Computed values

GW (G₀W₀@r2SCAN) gives hexagonal MoS2 (molybdenum(IV) sulfide) (space group P-6m2) (start: r²SCAN) a computed band gap of 1.73 eV.
DFT-PBE gives cubic SnRuTi2 (space group Fm-3m) a crystal density of 7.74 g/cm3, a decomposition energy ΔE_d (compound minus competing phases) of 324 meV atom⁻¹, an E_coh per atom of 5.35 eV/atom and a D(E_F) of 1.96 per eV per atom.
DFT-r2SCAN predicts that Ta2TcRu (space group Fm-3m) has a volume per atom of 15.8 Å³/atom.
DFT-r2SCAN gives Nowotny–Juza lithium zinc phosphide an effective hole mass m_h* along the direction of largest mass of 0.382 m_e and a separation ΔE between the top valence band and the next lower band at the hole band edge of 0.00 eV.
DFT-r2SCAN gives tetragonal ZrSrK2F8 (space group I4/mmm) a crystal density of 3.65 g/cm3, a decomposition energy ΔE_d (compound minus competing phases) of 57 meV atom⁻¹ and an E_coh per atom of 5.13 eV/atom.
r2SCAN+rVV10 predicts that Al5SbAs4 (space group Imm2) has an electron band mass of 0.34 m_e.
r2SCAN+rVV10 gives orthorhombic CrSeBr (chromium selenide bromide) (space group Pmmn) an E_f of -0.94 eV/atom.
r2SCAN+D4 predicts that triclinic Y2AsO3F3 (space group P-1) has a magnetic moment per atom of 0.00 μB/atom.
perturbation theory (PBEsol) predicts that Dy2O2Te (space group I4/mmm) has a clamped-ion permittivity ε_∞ used for AMSET transport calculations of 7.3.
isotropic Eliashberg theory in PBEsol gives tetragonal SnCa2Ge2 (space group P4/mbm) a T_c (isotropic Migdal–Eliashberg) of 0.8 K.
DFT-r2SCAN gives cubic AlMgLi2 (space group F-43m) an electrical resistivity at 300 K of 7.8 uOhm cm.
r2SCAN+rVV10 gives rhombohedral AuPd2Te3Se3 (space group R3) an E_f of -0.23 eV/atom.
r2SCAN+rVV10 predicts that rhombohedral SnBi2Se4 (space group R-3m) has a volume per atom of 28.4 Å³/atom.
DFT-r2SCAN gives tetragonal In3CdBa (space group I-4m2) an E_f of -0.49 eV/atom.
phonons alone in r2SCAN, at 300 K gives tetragonal Al5Pt (space group I4/mcm) an electron mean free path λ at 300 K (r2SCAN) of 13.6 nm.
r2SCAN+rVV10 predicts that monoclinic YB3O6 (yttrium metaborate) (space group C2/c) has a position of the strongest infrared absorption line of 1442 cm^-1, an integrated intensity of the strongest infrared band of 2304 km/mol per formula unit, a summed intensity of all IR-active modes per unit volume of 105.21 km/mol per Å³, a relative contribution of the strongest band to the total infrared intensity of 23 % and a highest Γ-point phonon frequency without LO–TO splitting of 1465 cm^-1.